DFT (r2SCAN) predicts that HgCdBe2Te4 (space group I-4) has a B0 of 49 GPa.

DFT (r2SCAN) gives CsSc₄FeOsTe₂ (space group P4/mmm) a B0 of 36 GPa.

r2SCAN+rVV10 predicts that RhHg₂ (space group P4/mmm) has a B0 of 113 GPa.

DFT (r2SCAN) gives Na₂PdPtCuAg (space group Cm) a B0 of 84 GPa.

DFT (r2SCAN) predicts that Zr2MoBCN (space group Cmcm) has a B0 of 267 GPa.

DFT (r2SCAN) predicts that La₇PmBi₇IO₃₂ (space group P1) has a B0 of 116 GPa.

DFT (r2SCAN) gives NaCoTiO4 (space group Pmmn) a B0 of 93 GPa.

DFT (r2SCAN) gives GeSi₃O (space group P3) a B0 of 79 GPa.